At the ωB97X-D3(BJ) level, gaseous GeCl3(NiPr2) (name: trichloro(diisopropylamino)germane) shows a net Hirshfeld charge on the Ge atom of 0.45 e, a lowest Cl Hirshfeld atomic charge of -0.15 e, a most positive Hirshfeld charge on a single Cl atom of -0.13 e and a Hirshfeld charge on the diisopropylamido ligand of -0.05 e.
At the r²SCAN+rVV10 level, Ru(acac)3 adsorbed on β-Si3N4(0001) with 6.0 F and 6.0 NH per nm² (associative (non-dissociative) adsorption at 0.67 nm⁻²) shows a net QTAIM charge of the adsorbate of 0.05 e, a vacuum energy level shift on adsorption of -0.50 eV and an absolute value of the Hirshfeld magnetic moment on the adsorbate of 0.98 Bohr magnetons.
According to harmonic transition-state theory on optB88-vdW//rev-vdW-DF2, the reaction Ru(dmbd)(CO)* → Ru(dmbd)* + CO* on Ru(10-15) (dmbd: 2,3-dimethylbutadiene) (remark: the same calculation in rev-vdW-DF2 missed its lab check on barriers) has a log10 k_f(200 °C) in s⁻¹ of 10.8, a log10 k_f(300 °C) in s⁻¹ of 11.3, a log10 k_f(400 °C) in s⁻¹ of 11.7 and a log10 k_b (s⁻¹ per site, unit coverages) at 300 °C of 10.6.
According to r²SCAN+rVV10, a free-standing (100) film of 2 cation layers cut from non-polar orthorhombic (Pbcn) ZrO2 (indexed on a 5.0 × 5.6 × 5.2 Å cell, bare) (remark: not checked against measurements; the Pbcn crystal isn't quite a minimum; the film left that phase as it relaxed, and what it became depends on the search) has a mean cation Bader charge Q_B in cation layer 1 from the surface, averaged over the upper and lower faces of 2.62 e.
According to PBE0-D3(BJ), the gas-phase reaction SnBr → Sn + Br (remark: spin-orbit coupling is treated only roughly) has a Sn-Br internuclear distance to the outgoing ligand in the undissociated reactant of 2.514 Å, a Wiberg-Mayer bond order to the leaving group (total) of 1.10, a relaxed force constant of the breaking bond of 167 N/m, a sum of Bader atomic charges over the leaving ligand in the reactant of -0.56 e and a D_e to unrelaxed fragments of 347 kJ/mol.
According to transition-state theory on r²SCAN+rVV10, the reaction HfI4 → HfI3* + I* on clean Co(0001) surface (lateral cell area 0.84 nm², under 10 Pa of gas) (remark: this method missed its lab check on sticking probabilities) has an Arrhenius activation energy of the surface reaction starting from the adsorbed state at 250 °C of 0.36 eV, a log₁₀ of the Arrhenius prefactor for the surface reaction starting from the adsorbed state, in s⁻¹, at 250 °C of 12.1, a log10 of the rate constant from the adsorbed state in s⁻¹ at 250 °C of 8.7, a log10(k_−1/s⁻¹) for the reverse step at 250 °C of 9.7 and a log10 of the gross forward rate per site in s⁻¹ at 250 °C, not corrected for the reverse reaction of 3.9.
At the r²SCAN+rVV10//rev-vdW-DF2 level, CH(ads) on (Co,Si)-terminated CoSi(100) (Si precoverage = 16.2 atoms/nm²) (surface cell area 1.17 nm²) (remark: the same calculation in rev-vdW-DF2 missed its lab check on clean surfaces; the surface itself rearranges; the layer rearranges into a lower form than its reference; the layer is metastable; the slab's lower magnetic state isn't used) shows a formation energy relative to CH4(g) and H2(g) of -0.10 eV and a change in E_ads with respect to the pristine surface (positive = less strongly bound) of -1.34 eV.
According to ωB97M-V//ωB97X-D3(BJ), gaseous CoI3⁻ (anion of: cobalt triiodide) has a ground-state multiplicity of 4.